Simulation summary

PBEsol predicts that GaN (wurtzite), Mg content 25% and Nb content 12.5% of cation sites (σ = 0, single SQS configuration, Ga₃₀Mg₁₂Nb₆N₄₈) (remark: not checked against measurements) has a square of the thickness-mode electromechanical coupling factor kt of 5.2 %.

r²SCAN+rVV10 predicts that GaN (wurtzite), Zn content 16.7% and Hf content 16.7% of cation sites (σ = 0, single SQS configuration, Ga₃₂Zn₈Hf₈N₄₈) (remark: not checked against measurements) has a square of the thickness-mode electromechanical coupling factor kt of 7.4 %.

PBEsol predicts that wurtzite-type GaN with lanthanum substituted on 33.3% of the cation sites ((0001) film, +2% biaxial strain, one Ga₃₂La₁₆N₄₈ SQS) (remark: not checked against measurements; functionals disagree widely) has a square of the thickness-mode electromechanical coupling factor kt of 8.7 %.

LDA predicts that wurtzite-type GaN with lutetium substituted on 8.33% of the cation sites ((0001) film, -2% biaxial strain, one Ga₄₄Lu₄N₄₈ SQS) (remark: not checked against measurements) has a square of the thickness-mode electromechanical coupling factor kt of 1.2 %.

r²SCAN gives wurtzite-type GaN with scandium substituted on 25% of the cation sites ((0001) film, 0% biaxial strain, one Ga₃₆Sc₁₂N₄₈ SQS) (remark: not checked against measurements) a square of the thickness-mode electromechanical coupling factor kt of 6.4 %.

r²SCAN gives wurtzite AlN with Sc on 8.33% of the cation sites ((0001) film at -1% biaxial strain, one quasi-random Al44Sc4N48 cell) (remark: the same calculation in r2SCAN+rVV10 missed its lab check) a square of the thickness-mode electromechanical coupling factor kt of 6.6 %.

PBEsol predicts that AlN (wurtzite), Li content 8.33% and P content 8.33% of cation sites (σ = 0, single SQS configuration, Al₄₀Li₄P₄N₄₈) (remark: the same calculation in r2SCAN+rVV10 missed its lab check) has a square of the thickness-mode electromechanical coupling factor kt of 6.5 %.

LDA predicts that wurtzite-type Al₀.₇₅Sc₀.₂₅N with gallium substituted on 16.7% of the cation sites ((0001) film, +1% biaxial strain, one Al₂₈Sc₁₂Ga₈N₄₈ SQS) (remark: the same calculation in r2SCAN+rVV10 missed its lab check) has a square of the thickness-mode electromechanical coupling factor kt of 19.9 %.

LDA predicts that GaN (wurtzite), Be content 16.7% and Ti content 16.7% of cation sites (σ = 0, single SQS configuration, Ga₃₂Be₈Ti₈N₄₈) (remark: not checked against measurements) has a square of the thickness-mode electromechanical coupling factor kt of 4.7 %.

r²SCAN gives wurtzite GaN with Y on 8.33% of the cation sites ((0001) film at +2% biaxial strain, one quasi-random Ga44Y4N48 cell) (remark: not checked against measurements) a square of the thickness-mode electromechanical coupling factor kt of 5.3 %.

PBEsol gives wurtzite-type ZnO with beryllium substituted on 33.3% of the cation sites (σ = 0, single SQS configuration, Zn₃₂Be₁₆O₄₈) (remark: not checked against measurements) a square of the thickness-mode electromechanical coupling factor kt of 4.1 %.

PBEsol gives wurtzite AlN with B on 16.7% of the cation sites, with the dopants filling whole columns along c (stress-free, Al40B8N48 cell) (remark: the same calculation in r2SCAN+rVV10 missed its lab check) a square of the thickness-mode electromechanical coupling factor kt of 7.2 %.

LDA predicts that GaN (wurtzite), Sr content 4.17% and Ti content 4.17% of cation sites (σ = 0, single SQS configuration, Ga₄₄Sr₂Ti₂N₄₈) (remark: not checked against measurements) has a square of the thickness-mode electromechanical coupling factor kt of 2.0 %.

r²SCAN+rVV10 predicts that wurtzite ZnO with Ca on 8.33% of the cation sites ((0001) film at -1% biaxial strain, one quasi-random Zn44Ca4O48 cell) (remark: not checked against measurements) has a square of the thickness-mode electromechanical coupling factor kt of 9.3 %.

PBEsol gives wurtzite AlN with Mg on 25% of the cation sites and Sn on 25% of the cation sites (stress-free, one quasi-random Al24Mg12Sn12N48 cell) (remark: the same calculation in r2SCAN+rVV10 missed its lab check) a square of the thickness-mode electromechanical coupling factor kt of 8.7 %.

PBEsol gives GaN (wurtzite), Mg content 16.7% and Ti content 16.7% of cation sites (σ = 0, single SQS configuration, Ga₃₂Mg₈Ti₈N₄₈) (remark: not checked against measurements) a square of the thickness-mode electromechanical coupling factor kt of 3.9 %.